optB88-vdW//rev-vdW-DF2 predicts that the decomposition of surface-bound MoOCl4 to surface-bound MoCl4 and O on Mo(321) with 7.2 coadsorbed CO per nm² (1.11 nm² of surface per periodic cell) (remark: the same calculation in rev-vdW-DF2 missed its lab check on clean surfaces' barriers; the saddle has no imaginary mode on a rigid slab; the layer rearranges into a higher form than its reference, and a lower one may exist; the clean surface's value is doubtful; further bonds break past the saddle) has a change in transition-state energy from the clean surface, with both energies relative to the gas of 2.07 eV. optB88-vdW//rev-vdW-DF2 predicts that the surface reaction CH3OH* → CH2OH* + H* over Ru(0001) at a chd coverage of 1.9 per nm² (1.59 nm² cell, chd: 1,3-cyclohexadiene) (remark: the same calculation in rev-vdW-DF2 missed its lab check on clean surfaces' barriers; the clean surface's cell may differ in width) has a change in transition-state energy from the clean surface, with both energies relative to the gas of 0.17 eV.